Formula; Symmetry; Functional; Remark; Mixing energy relative to Rb2NaIrBr6 and K2NaIrBr6 in the P-3m1 structure [meV atom⁻¹]
ordered K0.5Rb1.5NaIrBr6; Cm, monoclinic; r2SCAN; doubtful: it includes the strain energy of another functional's geometry; 0.105
KRbNaIrBr6; Cm, monoclinic; PBEsol; -; 0.201